DFT results

Q: What does a learned potential, on slabs that it relaxed and DFT didn't give for K₂MgSiS₄ (I-42m, tetragonal)?
A: The weighted surface energy ⟨γ⟩ from the Wulff construction (slabs optimised with an ML potential, not with DFT) is 0.40 J m⁻², the area fraction of the dominant facet family in the Wulff shape (MLIP-relaxed slabs, no DFT relaxation) is 54 %, the equilibrium crystal shape (ECS) flatness (slabs relaxed by ML potential, not DFT) is 1, the elongation of the Wulff polyhedron based on surface slabs relaxed by a machine-learned force field instead of DFT is 2.34 and the sphericity of the equilibrium crystal shape from slabs relaxed with a machine-learning potential rather than DFT is 0.85.

Q: What does a learned potential, on slabs that it relaxed and DFT didn't give for BiAlO₃ (P2₁/c, monoclinic)?
A: The weighted surface energy ⟨γ⟩ from the Wulff construction (slabs optimised with an ML potential, not with DFT) is 0.63 J m⁻², the area fraction of the dominant facet family in the Wulff shape (MLIP-relaxed slabs, no DFT relaxation) is 41 %, the equilibrium crystal shape (ECS) flatness (slabs relaxed by ML potential, not DFT) is 1.2, the elongation of the Wulff polyhedron based on surface slabs relaxed by a machine-learned force field instead of DFT is 1.57 and the sphericity of the equilibrium crystal shape from slabs relaxed with a machine-learning potential rather than DFT is 0.86.

Q: What does a learned potential, on slabs that it relaxed and DFT didn't give for FeCoPt₂ (P4/mmm, tetragonal)?
A: The weighted surface energy ⟨γ⟩ from the Wulff construction (slabs optimised with an ML potential, not with DFT) is 2.47 J m⁻², the area fraction of the dominant facet family in the Wulff shape (MLIP-relaxed slabs, no DFT relaxation) is 55 %, the equilibrium crystal shape (ECS) flatness (slabs relaxed by ML potential, not DFT) is 1.01, the elongation of the Wulff polyhedron based on surface slabs relaxed by a machine-learned force field instead of DFT is 1 and the sphericity of the equilibrium crystal shape from slabs relaxed with a machine-learning potential rather than DFT is 0.95.

Task: estimate the a learned potential, on slabs that it relaxed and DFT didn't result for Tm6MgSb2 (P-62m) (face: (0 0 1)).
Answer: weighted surface energy ⟨γ⟩ from the Wulff construction (slabs optimised with an ML potential, not with DFT) 1.08 J m⁻², area fraction of the dominant facet family in the Wulff shape (MLIP-relaxed slabs, no DFT relaxation) 37 %, equilibrium crystal shape (ECS) flatness (slabs relaxed by ML potential, not DFT) 1.03, elongation of the Wulff polyhedron based on surface slabs relaxed by a machine-learned force field instead of DFT 1, sphericity of the equilibrium crystal shape from slabs relaxed with a machine-learning potential rather than DFT 0.97 and area fraction of {001} facets in the Wulff shape (MLIP-relaxed slabs, no DFT relaxation) 8 %

Q: What does a learned potential, on slabs that it relaxed and DFT didn't give for Ge₄Re₃Te₃ (Im-3m, cubic)?
A: The weighted surface energy ⟨γ⟩ from the Wulff construction (slabs optimised with an ML potential, not with DFT) is 1.24 J m⁻², the area fraction of the dominant facet family in the Wulff shape (MLIP-relaxed slabs, no DFT relaxation) is 90 %, the equilibrium crystal shape (ECS) flatness (slabs relaxed by ML potential, not DFT) is 1, the elongation of the Wulff polyhedron based on surface slabs relaxed by a machine-learned force field instead of DFT is 1 and the sphericity of the equilibrium crystal shape from slabs relaxed with a machine-learning potential rather than DFT is 0.96.

Q: What does a learned potential, on slabs that it relaxed and DFT didn't give for K₂WMo₂O₁₀ (P2₁2₁2₁, orthorhombic)?
A: The weighted surface energy ⟨γ⟩ from the Wulff construction (slabs optimised with an ML potential, not with DFT) is 0.35 J m⁻², the area fraction of the dominant facet family in the Wulff shape (MLIP-relaxed slabs, no DFT relaxation) is 62 %, the equilibrium crystal shape (ECS) flatness (slabs relaxed by ML potential, not DFT) is 1.22, the elongation of the Wulff polyhedron based on surface slabs relaxed by a machine-learned force field instead of DFT is 1.91 and the sphericity of the equilibrium crystal shape from slabs relaxed with a machine-learning potential rather than DFT is 0.84.

Q: What does a learned potential, on slabs that it relaxed and DFT didn't give for SrIr8O20 (P-421m)?
A: The weighted surface energy ⟨γ⟩ from the Wulff construction (slabs optimised with an ML potential, not with DFT) is 1.31 J m⁻², the area fraction of the dominant facet family in the Wulff shape (MLIP-relaxed slabs, no DFT relaxation) is 28 %, the equilibrium crystal shape (ECS) flatness (slabs relaxed by ML potential, not DFT) is 1, the elongation of the Wulff polyhedron based on surface slabs relaxed by a machine-learned force field instead of DFT is 1.69 and the sphericity of the equilibrium crystal shape from slabs relaxed with a machine-learning potential rather than DFT is 0.93.

Task: estimate the a learned potential, on slabs that it relaxed and DFT didn't result for Ba3Fe2O5Br2 (I213).
Answer: weighted surface energy ⟨γ⟩ from the Wulff construction (slabs optimised with an ML potential, not with DFT) 0.74 J m⁻², area fraction of the dominant facet family in the Wulff shape (MLIP-relaxed slabs, no DFT relaxation) 47 %, equilibrium crystal shape (ECS) flatness (slabs relaxed by ML potential, not DFT) 1, elongation of the Wulff polyhedron based on surface slabs relaxed by a machine-learned force field instead of DFT 1 and sphericity of the equilibrium crystal shape from slabs relaxed with a machine-learning potential rather than DFT 0.96

Task: estimate the a learned potential, on slabs that it relaxed and DFT didn't result for La3NbO7 (Pnma).
Answer: weighted surface energy ⟨γ⟩ from the Wulff construction (slabs optimised with an ML potential, not with DFT) 1.14 J m⁻², area fraction of the dominant facet family in the Wulff shape (MLIP-relaxed slabs, no DFT relaxation) 44 %, equilibrium crystal shape (ECS) flatness (slabs relaxed by ML potential, not DFT) 1.07, elongation of the Wulff polyhedron based on surface slabs relaxed by a machine-learned force field instead of DFT 1.06 and sphericity of the equilibrium crystal shape from slabs relaxed with a machine-learning potential rather than DFT 0.90

Task: estimate the a learned potential, on slabs that it relaxed and DFT didn't result for kieserite-type MgSeO4·H2O (C2/c).
Answer: weighted surface energy ⟨γ⟩ from the Wulff construction (slabs optimised with an ML potential, not with DFT) 0.60 J m⁻², area fraction of the dominant facet family in the Wulff shape (MLIP-relaxed slabs, no DFT relaxation) 37 %, equilibrium crystal shape (ECS) flatness (slabs relaxed by ML potential, not DFT) 1.26, elongation of the Wulff polyhedron based on surface slabs relaxed by a machine-learned force field instead of DFT 1.13 and sphericity of the equilibrium crystal shape from slabs relaxed with a machine-learning potential rather than DFT 0.89

Task: estimate the a learned potential, on slabs that it relaxed and DFT didn't result for ScMgHfGaB₅ (P-3m1, trigonal).
Answer: weighted surface energy ⟨γ⟩ from the Wulff construction (slabs optimised with an ML potential, not with DFT) 1.82 J m⁻², area fraction of the dominant facet family in the Wulff shape (MLIP-relaxed slabs, no DFT relaxation) 54 %, equilibrium crystal shape (ECS) flatness (slabs relaxed by ML potential, not DFT) 2.41, elongation of the Wulff polyhedron based on surface slabs relaxed by a machine-learned force field instead of DFT 1 and sphericity of the equilibrium crystal shape from slabs relaxed with a machine-learning potential rather than DFT 0.81

Q: What does a learned potential, on slabs that it relaxed and DFT didn't give for Sc₃Al₅O₁₂ (Ia-3d, cubic)?
A: The weighted surface energy ⟨γ⟩ from the Wulff construction (slabs optimised with an ML potential, not with DFT) is 1.98 J m⁻², the area fraction of the dominant facet family in the Wulff shape (MLIP-relaxed slabs, no DFT relaxation) is 70 %, the equilibrium crystal shape (ECS) flatness (slabs relaxed by ML potential, not DFT) is 1, the elongation of the Wulff polyhedron based on surface slabs relaxed by a machine-learned force field instead of DFT is 1 and the sphericity of the equilibrium crystal shape from slabs relaxed with a machine-learning potential rather than DFT is 0.95.

Task: estimate the a learned potential, on slabs that it relaxed and DFT didn't result for ZnSnAsP (I212121).
Answer: weighted surface energy ⟨γ⟩ from the Wulff construction (slabs optimised with an ML potential, not with DFT) 0.93 J m⁻², area fraction of the dominant facet family in the Wulff shape (MLIP-relaxed slabs, no DFT relaxation) 18 %, equilibrium crystal shape (ECS) flatness (slabs relaxed by ML potential, not DFT) 1.01, elongation of the Wulff polyhedron based on surface slabs relaxed by a machine-learned force field instead of DFT 1.01 and sphericity of the equilibrium crystal shape from slabs relaxed with a machine-learning potential rather than DFT 0.96

Task: estimate the a learned potential, on slabs that it relaxed and DFT didn't result for Ti₈C₇ (P4₃32, cubic).
Answer: weighted surface energy ⟨γ⟩ from the Wulff construction (slabs optimised with an ML potential, not with DFT) 2.29 J m⁻², area fraction of the dominant facet family in the Wulff shape (MLIP-relaxed slabs, no DFT relaxation) 100 %, equilibrium crystal shape (ECS) flatness (slabs relaxed by ML potential, not DFT) 1, elongation of the Wulff polyhedron based on surface slabs relaxed by a machine-learned force field instead of DFT 1 and sphericity of the equilibrium crystal shape from slabs relaxed with a machine-learning potential rather than DFT 0.81

Q: What does a learned potential, on slabs that it relaxed and DFT didn't give for NaMg2AlB4 (P63/mmc) (face: (0 0 1))?
A: The weighted surface energy ⟨γ⟩ from the Wulff construction (slabs optimised with an ML potential, not with DFT) is 0.93 J m⁻², the area fraction of the dominant facet family in the Wulff shape (MLIP-relaxed slabs, no DFT relaxation) is 46 %, the equilibrium crystal shape (ECS) flatness (slabs relaxed by ML potential, not DFT) is 2.45, the elongation of the Wulff polyhedron based on surface slabs relaxed by a machine-learned force field instead of DFT is 1, the sphericity of the equilibrium crystal shape from slabs relaxed with a machine-learning potential rather than DFT is 0.82 and the area fraction of {001} facets in the Wulff shape (MLIP-relaxed slabs, no DFT relaxation) is 46 %.

Q: What does a learned potential, on slabs that it relaxed and DFT didn't give for W₇Fe₁₂Ga₆ (R-3m, rhombohedral)?
A: The weighted surface energy ⟨γ⟩ from the Wulff construction (slabs optimised with an ML potential, not with DFT) is 2.18 J m⁻², the area fraction of the dominant facet family in the Wulff shape (MLIP-relaxed slabs, no DFT relaxation) is 56 %, the equilibrium crystal shape (ECS) flatness (slabs relaxed by ML potential, not DFT) is 1, the elongation of the Wulff polyhedron based on surface slabs relaxed by a machine-learned force field instead of DFT is 1.25 and the sphericity of the equilibrium crystal shape from slabs relaxed with a machine-learning potential rather than DFT is 0.93.

Task: estimate the a learned potential, on slabs that it relaxed and DFT didn't result for Rh₂InP₂ (I4/mmm, tetragonal) (face: (0 0 1)).
Answer: weighted surface energy ⟨γ⟩ from the Wulff construction (slabs optimised with an ML potential, not with DFT) 0.72 J m⁻², area fraction of the dominant facet family in the Wulff shape (MLIP-relaxed slabs, no DFT relaxation) 54 %, equilibrium crystal shape (ECS) flatness (slabs relaxed by ML potential, not DFT) 2.86, elongation of the Wulff polyhedron based on surface slabs relaxed by a machine-learned force field instead of DFT 1, sphericity of the equilibrium crystal shape from slabs relaxed with a machine-learning potential rather than DFT 0.77 and area fraction of {001} facets in the Wulff shape (MLIP-relaxed slabs, no DFT relaxation) 54 %

Q: What does a learned potential, on slabs that it relaxed and DFT didn't give for Zr₂RuSb₂ (F-43m, cubic)?
A: The weighted surface energy ⟨γ⟩ from the Wulff construction (slabs optimised with an ML potential, not with DFT) is 1.57 J m⁻², the area fraction of the dominant facet family in the Wulff shape (MLIP-relaxed slabs, no DFT relaxation) is 39 %, the equilibrium crystal shape (ECS) flatness (slabs relaxed by ML potential, not DFT) is 1, the elongation of the Wulff polyhedron based on surface slabs relaxed by a machine-learned force field instead of DFT is 1 and the sphericity of the equilibrium crystal shape from slabs relaxed with a machine-learning potential rather than DFT is 0.96.

Task: estimate the a learned potential, on slabs that it relaxed and DFT didn't result for HgB₁₈As₄P₁₆ (P-42m, tetragonal).
Answer: weighted surface energy ⟨γ⟩ from the Wulff construction (slabs optimised with an ML potential, not with DFT) 1.40 J m⁻², area fraction of the dominant facet family in the Wulff shape (MLIP-relaxed slabs, no DFT relaxation) 53 %, equilibrium crystal shape (ECS) flatness (slabs relaxed by ML potential, not DFT) 2.31, elongation of the Wulff polyhedron based on surface slabs relaxed by a machine-learned force field instead of DFT 1 and sphericity of the equilibrium crystal shape from slabs relaxed with a machine-learning potential rather than DFT 0.81

Task: estimate the a learned potential, on slabs that it relaxed and DFT didn't result for B2 TiRu.
Answer: weighted surface energy ⟨γ⟩ from the Wulff construction (slabs optimised with an ML potential, not with DFT) 3.30 J m⁻², area fraction of the dominant facet family in the Wulff shape (MLIP-relaxed slabs, no DFT relaxation) 49 %, equilibrium crystal shape (ECS) flatness (slabs relaxed by ML potential, not DFT) 1, elongation of the Wulff polyhedron based on surface slabs relaxed by a machine-learned force field instead of DFT 1 and sphericity of the equilibrium crystal shape from slabs relaxed with a machine-learning potential rather than DFT 0.97

Q: What does a learned potential, on slabs that it relaxed and DFT didn't give for TiW₃ (Fm-3m, cubic)?
A: The weighted surface energy ⟨γ⟩ from the Wulff construction (slabs optimised with an ML potential, not with DFT) is 3.59 J m⁻², the area fraction of the dominant facet family in the Wulff shape (MLIP-relaxed slabs, no DFT relaxation) is 51 %, the equilibrium crystal shape (ECS) flatness (slabs relaxed by ML potential, not DFT) is 1, the elongation of the Wulff polyhedron based on surface slabs relaxed by a machine-learned force field instead of DFT is 1 and the sphericity of the equilibrium crystal shape from slabs relaxed with a machine-learning potential rather than DFT is 0.97.

Q: What does a learned potential, on slabs that it relaxed and DFT didn't give for LaSmYMgO₅Cl (P2₁/c, monoclinic)?
A: The weighted surface energy ⟨γ⟩ from the Wulff construction (slabs optimised with an ML potential, not with DFT) is 0.57 J m⁻², the area fraction of the dominant facet family in the Wulff shape (MLIP-relaxed slabs, no DFT relaxation) is 66 %, the equilibrium crystal shape (ECS) flatness (slabs relaxed by ML potential, not DFT) is 3.71, the elongation of the Wulff polyhedron based on surface slabs relaxed by a machine-learned force field instead of DFT is 1.06 and the sphericity of the equilibrium crystal shape from slabs relaxed with a machine-learning potential rather than DFT is 0.67.

Task: estimate the a learned potential, on slabs that it relaxed and DFT didn't result for SnMoO₄ (P2₁3, cubic).
Answer: weighted surface energy ⟨γ⟩ from the Wulff construction (slabs optimised with an ML potential, not with DFT) 0.33 J m⁻², area fraction of the dominant facet family in the Wulff shape (MLIP-relaxed slabs, no DFT relaxation) 53 %, equilibrium crystal shape (ECS) flatness (slabs relaxed by ML potential, not DFT) 1, elongation of the Wulff polyhedron based on surface slabs relaxed by a machine-learned force field instead of DFT 1 and sphericity of the equilibrium crystal shape from slabs relaxed with a machine-learning potential rather than DFT 0.93

Task: estimate the a learned potential, on slabs that it relaxed and DFT didn't result for CaB₂O₄ (Pbcn, orthorhombic).
Answer: weighted surface energy ⟨γ⟩ from the Wulff construction (slabs optimised with an ML potential, not with DFT) 0.78 J m⁻², area fraction of the dominant facet family in the Wulff shape (MLIP-relaxed slabs, no DFT relaxation) 33 %, equilibrium crystal shape (ECS) flatness (slabs relaxed by ML potential, not DFT) 1.63, elongation of the Wulff polyhedron based on surface slabs relaxed by a machine-learned force field instead of DFT 1.15 and sphericity of the equilibrium crystal shape from slabs relaxed with a machine-learning potential rather than DFT 0.87